First-principles data

| compound | space group | system | functional | result |
|---|---|---|---|---|
| Ta19Nb4Pb2 | P4/mmm | - | r2SCAN | ΔHf 0.02 eV per atom |
| Ca2FeAlO5 | P21/m | element: O | r2SCAN+U | energy to create one oxygen vacancy on a crystal facet 2.28 eV |
| KSrTiTaN4(001) surface | #129 | - | r2SCAN | ionization potential 2.95 eV |
| BiSc2SbO6 | #146 | - | r2SCAN | ΔHf -2.54 eV per atom |
| SrBi2B4O10 | #2 | - | HSE06 | calculated smallest valence-to-conduction band separation at the same k-point 4.97 eV |
| Zr3O3N2 | Cm | (20-3) surface | r2SCAN | surface energy σ 1.20 J/m^2 |
| BaThSc2OsGeN | #129 | - | r2SCAN | G-modulus 38 GPa; E 93 GPa |
| LiSr2MgZnGaN4 | #4 | - | HSEsol | calculated energy band gap 2.78 eV |
| CsK4Zr8W52Bi8 | #123 | - | r2SCAN+rVV10 | ΔHf -0.04 eV per atom |
| PtW2N3 | P-6m2 | (21-30) surface | r2SCAN | surface energy σ 2.69 J/m^2 |
| Sc3BiAs | Pnma | - | r2SCAN | particle flatness (Wulff model) 1.06; Wulff area fraction of the main facet family 26 %; weighted surface energy γ̄ (Wulff shape) 0.89 J/m^2; E_f of a 5 nm nanoparticle -0.823 eV per atom |
| Li7Sr8Mg2MnGa8Al14N31 | P1 | - | r2SCAN | bulk elastic modulus 128 GPa |
| hafnium tantalum molybdenum oxide (HfTaMoO6) | #102 | - | r2SCAN+U+rVV10 | maximum local moment m_max 1.74 μB; spontaneous magnetization 0.00 T; magnetic energy difference ΔE = E_other − EFM (lowest-energy other order) -6 meV per magnetic atom |
| Ag2MgSiS4 | #82 | - | HSE06 | calculated smallest valence-to-conduction band separation at the same k-point 3.19 eV |
| Y6Pd16In7 | Fm-3m | (331) surface | r2SCAN | surface energy σ 1.26 J/m^2 |
| CdI2-type hafnium diselenide | - | - | r2SCAN+D4 | bulk elastic modulus 31 GPa |